{"formula": "Si(001)-2×1 with adsorbed H on all spectator sites", "case": "band of the rock of GeH3 bonded to Si (mixed with the motion of the slab's own bonds; 4 modes per cell) at the reacting site after the step Ge2H6(g) → GeH3* + GeH3* (at the two atoms of one dimer (bare Si and bare Si)), slab model with a cell area of 2.4 nm²", "xc": "r2SCAN+rVV10", "remark": "the product may have lower forms", "ω_harm (lowest mode of the band) [cm^-1]": 461, "ω_harm (highest mode of the band) [cm^-1]": 483}